the reaction Ru(acac)2(CO)2* → Ru(CH3C(O)CHC(CH2)O)(acac)(CO)2* + H* on Ru(10-15) precovered with 1.2 acac per nm², 1.69 nm² cell, acac: acetylacetonate by r2SCAN+rVV10//rev-vdW-DF2 (remark: the same calculation in rev-vdW-DF2 missed its lab check on clean surfaces' barriers; it binds differently on the clean surface) → ΔE_a,app (covered − clean), with gas-phase reference states 0.24 eV
IrF₆* dissociation to IrF₅* + F* on B/Ir(111) with 21.3 B atoms/nm², 1.03 nm² cell by optB88-vdW//rev-vdW-DF2 (remark: the same calculation in rev-vdW-DF2 missed its lab check on clean surfaces' barriers; the surface itself rearranges; the search may have missed a lower arrangement of the layer; it binds differently on the clean surface) → ΔE_a,app (covered − clean), with gas-phase reference states -2.53 eV
(CH₃)₃CNH₂* → (CH₃)₃CNH* + H* on Mo(110) precovered with 1.7 C₆H₆/nm², 1.75 nm² cell by optB88-vdW//rev-vdW-DF2 (remark: the same calculation in rev-vdW-DF2 missed its lab check on clean surfaces' barriers; the clean surface's cell may differ in width) → ΔE_a,app (covered − clean), with gas-phase reference states 0.19 eV
CH₃CH(CH₃)OH* → CH₃CH(CH₃)O* + H* on Rh(111) precovered with 3.0 CH₂CHCH₂/nm², 1.01 nm² cell by optB88-vdW//rev-vdW-DF2 (remark: the same calculation in rev-vdW-DF2 missed its lab check on clean surfaces' barriers; it binds differently on the clean surface) → ΔE_a,app (covered − clean), with gas-phase reference states 0.04 eV